Calculated properties

La5As4S (space group I4/mmm), (1 1 0) face, d_slab = 6.1 Å by HSE06 (remark: doubtful: it includes the strain energy of another functional's geometry) => surface formation energy 0.62 J/m2
hcp Co (space group P6_3/mmc), (0001) face, d_slab = 17.9 Å by PET-OMat-S (machine-learned potential) => surface formation energy 2.11 J/m2; vs observed: Co (β (HCP), P63/mmc): mean surface energy = 2.1 J/m²
Fr2RbLuF6 (francium rubidium lutetium fluoride) (space group Fm-3m), (1 1 0) face, d_slab = 10.2 Å by r2SCAN+D3(BJ)-ATM => surface formation energy 0.36 J/m2
NaCl (sodium chloride), (0 0 1) face, d_slab = 8.4 Å by PBEsol => surface formation energy 0.17 J/m2; vs observed: surface energy = 0.3 J/m² ((001) face, extrapolated to 0 K, cleavage or contact angle)
CsAuSe3 (cesium gold selenide) (space group C2/c), (0 1 0) face, d_slab = 13.1 Å by PET-OMat-S+D3(BJ) (machine-learned potential) => surface formation energy 0.27 J/m2
intermetallic MgNbRuAl (space group F-43m), (1 1 0) face, d_slab = 13.3 Å by HISS (remark: doubtful: it includes the strain energy of another functional's geometry) => surface formation energy 2.23 J/m2
V2W7 (space group P-3m1), (10-10) surface, 15.2 Å film by r²SCAN => surface formation energy 3.66 J/m2
CoGa2 (space group Fddd), (010) surface, 6.5 Å film by PBEsol => surface formation energy 1.54 J/m2